First-principles data

Q: What does rev-vdW-DF2 give for HfNbS3Te (P3m1) (+0.75% uniaxial strain along [1-100])?
A: The strain-induced change in total energy is 0.191 meV/atom and the tension-positive uniaxial stress is 0.642 GPa.